Simulation summary

A substitutional Au impurity at the Rh site in RhCuAl4 in I422, No. 97 (1 out of 4) was studied in revTPSS, where its density of states within about 0.4 eV of the Fermi level equals 0.405 states/eV per atom.
Mg3As2P4 in P-43m was studied in r²SCAN, where its density of states within about 0.4 eV of the Fermi level equals 0.267 states/eV per atom and its highest zone-centre vibration of the computed cell equals 337.2 cm⁻¹.
Within GFN1-xTB (tight binding), a substitutional As impurity at the C site in CSi3 in P-4m2, No. 115 (x_As = 12.5%) is found to have a density of states within about 0.4 eV of the Fermi level of 0.097 states/eV per atom.
A substitutional In impurity at the Mo site in KLaMoO4 in P4/nmm, No. 129 (1 out of 4) was studied in GGA-PBEsol, where its density of states within about 0.4 eV of the Fermi level equals 0.303 states/eV per atom, its spin polarisation near the Fermi level equals 49.56 %, its net spin moment of the cell equals 3.719 μB and its largest spin moment on one atom equals 0.501 μB.
Within GGA-PBEsol, ZrTiSi2 in Pmc2_1, No. 26 is found to have a density of states within about 0.4 eV of the Fermi level of 0.378 states/eV per atom.
Within GGA-PBEsol, a neutral N interstitial in fluorite-type CoSi2 (48 atoms/cell) is found to have a density of states within about 0.4 eV of the Fermi level of 0.267 states/eV per atom.
Within rev-vdW-DF2, neutral antisite Pt on the S sublattice (site 2 of 4) in Pt4S4Se3Te in P1, No. 1 (24 atoms/cell) (remark: doubtful: the average over energy may be far from the value at the Fermi level itself, and can even change the other way) is found to have a density of states within about 0.4 eV of the Fermi level of 0.203 states/eV per atom.
A neutral Cu-on-Ru antisite in RuCuAl4 in I422 (24-atom cell) was studied in vdW-DF-cx, where its density of states within about 0.4 eV of the Fermi level equals 0.460 states/eV per atom.
A substitutional Ca impurity at the Ba site in BaPtSi3 in I4mm, No. 107 (1 out of 5) was studied in LDA, where its density of states within about 0.4 eV of the Fermi level equals 0.323 states/eV per atom.
Within GGA-PBE, a 2D slab of SnMoS4 is found to have a density of states within about 0.4 eV of the Fermi level of 0.358 states/eV per atom.
Within r²SCAN, VMoS2Te2 in P-6m2 (remark: doubtful) is found to have a density of states within about 0.4 eV of the Fermi level of 0.514 states/eV per atom and a spin polarisation near the Fermi level of 2.64 %.
Within GGA-PBEsol, a substitutional Y impurity at the Hf site (next to 4 C and 2 N) in Hf4C3N in Pm-3m, No. 221 (x_Y = 25%) is found to have a density of states within about 0.4 eV of the Fermi level of 0.146 states/eV per atom.